{"formula": "potassium sodium lithium selenide (K₂NaLiSe₂)", "sg": "P4̄m2", "xc": "HSE06", "computed minimum direct band gap [eV]": 3.386}
{"formula": "zinc indium titanium oxide (ZnIn₂TiO₆)", "sg": "R3", "case": "-4.5% [0001] uniaxial strain", "xc": "PBEsol", "computed minimum direct band gap [eV]": 2.491}
{"formula": "Ba₂PCl", "sg": "R3̄m", "xc": "AM05", "computed minimum direct band gap [eV]": 1.215}
{"formula": "LuNaSSe", "sg": "R3̄m", "xc": "r2SCANh", "computed minimum direct band gap [eV]": 3.688}